DFT results

formula	space group	system	measured	theory	remark	result
Mg₂C₃ (dimagnesium tricarbide)	C2/m	-	-	DFT-HSE06	-	calculated widest band gap in the vicinity of the Fermi level 2.356 eV; calculated HOMO-LUMO energy gap ΔE_HL 2.356 eV
CdHgZn₂Te₄	Pmm2	Mg_Zn center, sublattice concentration 1/8	-	DFT-HSE06	-	calculated widest band gap in the vicinity of the Fermi level 1.356 eV; calculated HOMO-LUMO energy gap ΔE_HL 1.356 eV
CsLaPbF₆	P3	neutral V_F center (4-fold site), 27 atoms/cell	-	DFT-HSE06	-	calculated widest band gap in the vicinity of the Fermi level 3.962 eV; calculated HOMO-LUMO energy gap ΔE_HL 1.359 eV; total spin magnetic moment of the cell 1 Bohr magnetons; highest spin magnetic moment among all atomic sites 0.115 Bohr magnetons
NiTa2O6	P42/mnm	Co substituting for Ni, 1 in 4	-	HISS	-	calculated widest band gap in the vicinity of the Fermi level 4.915 eV; calculated HOMO-LUMO energy gap ΔE_HL 4.915 eV; total spin magnetic moment of the cell 9 Bohr magnetons; highest spin magnetic moment among all atomic sites 2.721 Bohr magnetons
Ag₂In₂SiS₆	Cc	-	band gap 2.41 eV (monoclinic)	HISS	-	calculated widest band gap in the vicinity of the Fermi level 2.722 eV; calculated HOMO-LUMO energy gap ΔE_HL 2.722 eV
BaAl₄SeS₆	Pm	closely spaced dopants	-	r²SCAN-L	-	calculated widest band gap in the vicinity of the Fermi level 3.178 eV; calculated HOMO-LUMO energy gap ΔE_HL 3.178 eV
layered lithium niobite	-	Fe_Nb center, sublattice concentration 1/8	-	HSE12s	-	calculated widest band gap in the vicinity of the Fermi level 0.299 eV; calculated HOMO-LUMO energy gap ΔE_HL 0.000 eV; total spin magnetic moment of the cell 3 Bohr magnetons; highest spin magnetic moment among all atomic sites 3.611 Bohr magnetons
Mg₁₆C₁₆GeN₃₁	R3m	-	-	DFT-r2SCAN	-	calculated widest band gap in the vicinity of the Fermi level 2.279 eV; calculated HOMO-LUMO energy gap ΔE_HL 0.000 eV
BaPbOsO₆	P312	neutral Oᵢ center, 27 atoms/cell	-	DD-PBE0	-	calculated widest band gap in the vicinity of the Fermi level 0.949 eV; calculated HOMO-LUMO energy gap ΔE_HL 0.949 eV
CdAl₂SnO₆	R3	-	-	DD-r²SCANH	-	calculated widest band gap in the vicinity of the Fermi level 5.181 eV; calculated HOMO-LUMO energy gap ΔE_HL 5.181 eV
Ag₂H₂OFI	P2₁	Cl_F center, sublattice concentration 1/4	-	DFT-HSE06	doubtful	calculated widest band gap in the vicinity of the Fermi level 2.849 eV; calculated HOMO-LUMO energy gap ΔE_HL 2.849 eV
Sr2In4O7N	Pma2	middle pair	-	DFT-HSE06	doubtful: a label or description may not fit the structure that was computed	calculated widest band gap in the vicinity of the Fermi level 1.552 eV; calculated HOMO-LUMO energy gap ΔE_HL 1.552 eV; binding energy E_b of the defect pair (negative for attraction) 0.085 eV